Te2O2I7F (space group P1); rVV10 (remark: doubtful); unit-cell edge length b: 8.163 angstrom
TiNbRu2 (space group P4/mmm), +1.2% shear strain between [100] and [001]; AM05; density of electronic states g(E) within roughly 0.2 eV on either side of the Fermi level: 0.997 states/eV per atom; Fermi velocity averaged over the Fermi surface: 3.281 10⁵ m/s; strain energy per atom: 0.607 meV/atom; tangential stress: 1.081 GPa
Pt2NiAl (space group P4/mmm); optPBE-vdW; density of electronic states g(E) within roughly 0.2 eV on either side of the Fermi level: 0.953 states/eV per atom; Fermi velocity averaged over the Fermi surface: 2.775 10⁵ m/s
AgBrCl (space group No. 11), uniaxial strain ∥ [010]: -1%; r²SCAN+D3(BJ) (remark: without LO-TO splitting); ω_max(Γ): 246 cm^-1
Al6BP7 (space group No. 160); PET-OMat-S (machine-learned potential); average volume per atom: 19.6 A^3/atom
Br5K2Ni (space group No. 107); SevenNet-l3i5 (machine-learned potential); compression modulus: 12 GPa
Cd3SSe4Zn2 (space group No. 44), (001) plane strained biaxially by +1.5%; DFT-HSE06 (remark: without LO-TO splitting); ω_max(Γ): 279 cm^-1
GeNa2PbSe4 (space group No. 8); r²SCAN+rVV10; formation enthalpy: -0.82 eV/atom
Pb4SSe2Te (space group R3m); PET-OMAD-S (machine-learned potential) (remark: without LO-TO splitting); ω_max(Γ): 186 cm^-1
Ge3LaNi (space group No. 107); DFT-r2SCAN; frequency of the lowest Γ-point optical mode (negative values denote imaginary frequencies): 102.2 cm^-1
AuGaHg2S4 (space group No. 121); DFT-HSE06; electron effective mass: 0.08 mₑ
CaPt2Ti2 (space group No. 139); MS-B86bl; formation enthalpy: -0.82 eV/atom
NiRu2 (space group No. 164), (0001) plane strained biaxially by +1.6%; DFT-PBEsol; density of electronic states g(E) within roughly 0.2 eV on either side of the Fermi level: 1.425 states/eV per atom; Fermi velocity averaged over the Fermi surface: 3.557 10⁵ m/s; direction-averaged ωp: 7.247 eV; unscreened plasma energy in the basal plane: 7.864 eV; bare c-axis plasma frequency ωp,c: 5.818 eV; direction-averaged ρλ: 4.433 10⁻¹⁶ Ω m²
GeHfLiRh (space group No. 216); DFT-HSE06; computed E_gap: 2.06 eV
Bi2CdPb (space group No. 122); r²SCAN+SOC; average volume per atom: 40.5 A^3/atom
KNa2P (space group No. 225); DFT-PBEsol; hole conductivity effective mass (directional harmonic mean): 0.306 mₑ; isotropic shear modulus μ (Hill approximation): 15.15 GPa; E_VRH: 37.87 GPa; single-crystal elastic constant C11: 42.03 GPa; single-crystal elastic constant C12: 16.87 GPa
HfPtSi (space group F-43m), at 5 GPa; DFT-HSE06; computed E_gap: 1.90 eV
AlCu (space group No. 191), uniaxial strain ∥ [1-100]: -1.2%; DFT-r2SCAN (remark: doubtful: the k-mesh, or the interpolation on it, may be too coarse; without LO-TO splitting); ω_max(Γ): 361 cm^-1
Mg2C (space group Fm-3m), +3% biaxial strain in the (001) plane, other dimensions held; vdW-DF3-opt1; frequency of the lowest Γ-point optical mode (negative values denote imaginary frequencies): 335.7 cm^-1
RbBiS2 (space group R3m); DFT-HSE06; computed Eg (direct): 2.397 eV
LaP2Ti (space group No. 166), lattice parameters set to LaScP2 values; LAK; density of electronic states g(E) within roughly 0.2 eV on either side of the Fermi level: 0.673 states/eV per atom; Fermi velocity averaged over the Fermi surface: 3.401 10⁵ m/s
Cl4HgIn2Pb (space group No. 12); DFT-PBEsol; electron effective mass: 0.36 mₑ
Ir2ScTa (space group No. 65); rev-vdW-DF2; computed E_gap: 0.00 eV
AgCd2GaTe4 (space group I-42m), +1% biaxial strain in the (001) plane; DFT-HSE06; computed E_gap: 1.30 eV